At the rMS-RPBEl level, La$_2$LuScO$_6$ [P2$_1$/c] (remark: doubtful: it includes the strain energy of another functional's geometry) shows a LaLuO$_3$–LaScO$_3$ mixing energy (Pnma endmembers as reference) of 4.595 meV/atom.